First-principles data

Crystal	Symmetry	Case	Functional	Result	experiment
GeSb2Se2Te2	I-4m2	-	r2SCAN meta-GGA	theoretical density 5.886 g/cm^3; ⟨dNN⟩ 2.907 Å; length of lattice vector a 5.873 Å; lattice parameter c 11.93 Å; mean Sb-site bond distance (CN = 6) 2.941 Å	-
Th2Zn	I4/mcm	-	r2SCAN meta-GGA	theoretical density 10.89 g/cm^3; ⟨dNN⟩ 3.049 Å; length of lattice vector a 7.656 Å; lattice parameter c 5.509 Å; mean Zn-site bond distance (CN = 10) 3.108 Å	a = 7.6, c = 5.64 Å (CuAl2 type (C16), X-ray powder diffraction)
W	Im-3m	-	DFT (PBE)	theoretical density 18.91 g/cm^3; ⟨dNN⟩ 2.758 Å; length of lattice vector a 3.184 Å; mean W-site bond distance (CN = 8) 2.758 Å	density 19.3 g/cm³ (bulk), a = 3.16 Å (bcc, pyrolytic deposit)
Au2MnGeS4	I-42m	-	DFT (PBEsol)	theoretical density 6.446 g/cm^3; ⟨dNN⟩ 2.330 Å; length of lattice vector a 5.467 Å; lattice parameter c 11.20 Å; mean Mn-site bond distance (CN = 4) 2.377 Å	-
RuIr	P4/mmm	-	DFT (PBEsol)	theoretical density 17.77 g/cm^3; ⟨dNN⟩ 2.685 Å; length of lattice vector a 2.685 Å; lattice parameter c 3.800 Å; mean Ru-site bond distance (CN = 12) 2.686 Å	-
HfZr2SiO8	I-42m	-	DFT (PBEsol)	theoretical density 6.793 g/cm^3; ⟨dNN⟩ 1.887 Å; length of lattice vector a 4.941 Å; lattice parameter c 10.35 Å; mean Si-site bond distance (CN = 4) 1.674 Å	-
Ru	Im-3m	at 4 GPa	DFT (PBEsol)	theoretical density 12.37 g/cm^3; ⟨dNN⟩ 2.603 Å; minimum pair distance r_min around Ru sites 2.603 Å	Ru (hcp, P63/mmc) at ambient pressure: density 12.4 g/cm³ (293 K)
ZnTe	P6422	-	DFT (PBEsol)	theoretical density 6.371 g/cm^3; ⟨dNN⟩ 2.664 Å; length of lattice vector a 4.266 Å; lattice parameter c 9.575 Å; minimum pair distance r_min around Zn sites 2.664 Å	ZnTe (zincblende, F-43m): density 5.64 g/cm³